Within PBEsol on HSE06 geometries, a nearest-neighbor Li<sub>Ga</sub>–Fe<sub>Ga</sub> pair in alpha-gallium nitride (charge -1, spin 3, about Cs symmetry, nucleus: N with 1 Fe at 1.88 Å, 2 Ga at 1.90 Å and 1 Li at 2.00 Å, 1.88 Å from the atom with the most spin) (remark: a state with opposed spins is lower; not HSE06's ground state; not a gapped ground state in this method) is found to have a ¹⁴N isotropic hyperfine coupling constant of 3.89 MHz, a ¹⁴N anisotropic hyperfine constant b (A∥ = a + 2b) of -0.80 MHz, a ¹⁴N quadrupole coupling constant e²qQ/h of -1.32 MHz and a net spin within the atom's Voronoi cell of 0.319 electrons. Within HSE06, a nearest-neighbor H<sub>i</sub>–Ga<sub>Al</sub> pair in wurtzite aluminum nitride (charge 0, spin 1/2, about Cs symmetry, nucleus: N with 4 Al at 1.88 to 1.93 Å and 1 H at 2.11 Å, 2.11 Å from the atom with the most spin) (remark: this charge is never the stable one) is found to have a ¹⁴N isotropic hyperfine coupling constant of 12.9 MHz, a ¹⁴N anisotropic hyperfine constant b (A∥ = a + 2b) of 3.58 MHz, a ¹⁴N quadrupole coupling constant e²qQ/h of 0.19 MHz, an asymmetry parameter η of 0.07, a net spin within the atom's Voronoi cell of 0.064 electrons and a s contribution to the site's PAW-sphere spin magnetisation of 0.005 electrons. Within HSE06, B on N's site in BN [F-43m] (charge +3, spin 1/2, about C1 symmetry, nucleus: N with 5 B at 1.58 to 1.71 Å, 1.7 Å from the atom with the most spin) (remark: this charge is never the stable one) is found to have a ¹⁴N isotropic hyperfine coupling constant of 7.39 MHz, a ¹⁴N anisotropic hyperfine constant b (A∥ = a + 2b) of 2.34 MHz, a ¹⁴N quadrupole coupling constant e²qQ/h of 2.22 MHz, an asymmetry parameter η of 0.40, a net spin within the atom's Voronoi cell of 0.035 electrons and a s contribution to the site's PAW-sphere spin magnetisation of 0.003 electrons.